Simulation summary

Q: What does r2SCAN meta-GGA give for NaCuSe (space group P4/nmm)?
A: The conduction-band effective mass parallel to the ab plane is 0.12 mₑ and the electron effective mass along c is 0.16 mₑ.

Task: estimate the r²SCAN+rVV10 result for TmHo₂Tl₃Se₆ (space group C2/m).
Answer: electron effective mass at 3° from the normal to the ab plane 0.81 mₑ and electron effective mass perpendicular to that direction 0.82 mₑ